Computed values

Calculations on half-Heusler YPdBi (F-43m) with DFT-LDA yield a cell volume per atom of 23.5 Å^3/atom. Calculations on monoclinic Ge$_{2}$Bi$_{2}$STe$_{4}$ (Cm) with r²SCAN yield a cell volume per atom of 33.0 Å^3/atom.